DFT results

Crystal; Space group; Case; Functional; Average outward displacement of the defect's nearest neighbors [Å]; max. displacement of host atoms [Å]
Ca2TiPt3Si4; P-4m2, no. 115; V_Ca^×, 30-atom simulation cell; r2SCAN; -0.018; 0.105